DFT results

[r²SCAN] Cu7Ag (Fm-3m, No. 225), (110) face (remark: on (110), next to Cu): activation barrier E_a for dissociative adsorption of H2O(g) calculated with the r2SCAN functional = 0.72 eV, ΔE‡_diss(H2O*, r²SCAN) = 1.12 eV, r2SCAN transition-state energy for H2O dissociation = 0.715 eV, DFT-r2SCAN energy of side-by-side H2O dissociation products = -0.64 eV
[r²SCAN] PrLuO3 perovskite: formation energy from the elements = -3.71 eV per atom
[r²SCAN+rVV10] Sr2Ga7Ge (P-4m2): bulk modulus B_0 = 61 GPa
[the study of doping limits (r²SCAN+rVV10, against HSE06's band edges)] CuMg2GaS4 (I-42m): E_CBM − E_pin for n-type doping = 0.93 eV, p-type doping limit relative to the valence band maximum = 0.77 eV, lower of the n-type and p-type doping limits = 0.77 eV